- LaAuAs (P6₃/mmc, #194), As-site Si, 1-in-8 replacement: mBEEF density of states within about 0.4 eV of the Fermi level 0.607 states/eV per atom
- MoGa₅ (C2/c, #15), Ga-site Zn (10-fold site), 1-in-30 replacement: SevenNet-l3i5 (machine-learned potential) substitution energy -0.22 eV
- Rh₂Al₂Si (P3̄m1, #164): PET-MAD-S 1.6 (machine-learned potential) volume 14.7 Å³ per atom
- Hf4TiSSe9, sheet: DFT (r2SCAN) electron affinity 5.23 eV
- Cu3Au-type Pt₃In, In-site Hg, 1-in-8 replacement: OFR2 density of states within about 0.4 eV of the Fermi level 0.739 states/eV per atom
- Rh5Co7 (P3m1), Ir substituting for Co (site 1 of 7), 4.76% Ir: DFT (r2SCAN) density of states within about 0.4 eV of the Fermi level 0.939 states/eV per atom, spin polarisation near the Fermi level -31.02 %, net spin moment of the cell 48.53 μB, largest spin moment on one atom 2.192 μB
- Sc₅Pt₄Ga (P4/mmm, #123): hybrid DFT (HSE06) density of states within about 0.2 eV of the Fermi level 0.419 states/eV per atom
- magnesium boron nitride (P6₃/mmc, #194), Mg-site Ti (3-fold site), 1-in-24 replacement: DFT (r2SCAN) lattice constant a 3.552 Å, lattice constant c 15.84 Å, mean distance from the doped site to its 3 nearest neighbours 2.031 Å, change in volume per atom -0.076 %
- MgCdHgTe₃ (P4̄m2, #115): r2SCAN0 theoretical widest gap near the Fermi level 2.146 eV, theoretical gap between filled and empty levels 2.146 eV
- TaNbCAs (P-3m1), Si substituting for As, 1 in 8: r2SCAN+SOC density of states within about 0.4 eV of the Fermi level 0.308 states/eV per atom
- Hf6FeSe2 (P31m): DFT (r2SCAN) density of states within about 0.4 eV of the Fermi level 0.604 states/eV per atom
- La2Pd4AuSb3 (C222), Li substituting for Pd (site 2 of 3), 1 in 12: TM density of states within about 0.4 eV of the Fermi level 0.424 states/eV per atom
- PdAuSb₂ (P3̄m1, #164), (101̄0) slab, 11.1 Å thick: MS-B86bl theoretical band gap 0.00 eV
- HfSn₃S₈ (Pm, #6), neutral vacant Sn site (site 1 of 3), 24 atoms per supercell: DFT (PBEsol) (remark: doubtful) net spin moment of the cell 0.210 μB, largest spin moment on one atom 0.055 μB
- barium metavanadate (C2/m, #12), O-site P (site 2 of 3), 1-in-36 replacement: WC (remark: doubtful: it includes the strain energy of another functional's geometry) substitution energy 5.47 eV
- PdNiF₆ (R3̄, #148), (112̄0) slab, 4.9 Å thick: HISS net magnetic moment 0.25 μB per atom
- MgLaZnIn2 (I-4m2), (100) surface, 4.5 Å film: PET-OMat-S (machine-learned potential) surface energy 0.77 J/m²
- La₇Ac (Fm3̄m, #225): MACE-MPA-0 (machine-learned potential) formation energy 0.01 eV per atom
- Ti₃PdAl₂ (Cmmm, #65), (100) slab, 9.5 Å thick: hybrid DFT (HSE06) work function 3.98 eV
- Sc₆SbSe₅ (C2/m, #12): PET-OMat-S (machine-learned potential) formation energy -1.47 eV per atom
- HfZrN₂ (P6₃/mmc, #194), (112̄0) slab, 7.9 Å thick: hybrid DFT (HSE06) work function 3.40 eV
- CoGaGe (F4̄3m, #216), (110) slab, 9.8 Å thick: BEEF-vdW theoretical band gap 0.00 eV
- Mg₂Au₃Bi (P4/mmm, #123), (101) slab, 15.8 Å thick: OFR2 (remark: doubtful: it includes the strain energy of another functional's geometry) surface energy 0.91 J/m²
- NaBGeO4 (I-4): hybrid DFT (HSE06) theoretical band gap 6.53 eV